First-principles data

[r2SCAN] breathing pyrochlore CuGaCr₄S₈: vibrational contribution to the free energy at 50 K = 46 meV per atom, vibrational contribution to the free energy at 100 K = 45 meV per atom, vibrational contribution to the free energy at 200 K = 33 meV per atom, vibrational contribution to the free energy at 298 K = 13 meV per atom, vibrational contribution to the free energy at 600 K = -90 meV per atom, vibrational contribution to the free energy at 1000 K = -286 meV per atom
[r²SCAN+U+rVV10] triclinic CrTa₂F₁₂ in P-1: vibrational contribution to the free energy at 50 K = 54 meV per atom, vibrational contribution to the free energy at 100 K = 51 meV per atom, vibrational contribution to the free energy at 200 K = 36 meV per atom, vibrational contribution to the free energy at 298 K = 13 meV per atom, vibrational contribution to the free energy at 600 K = -97 meV per atom, vibrational contribution to the free energy at 1000 K = -298 meV per atom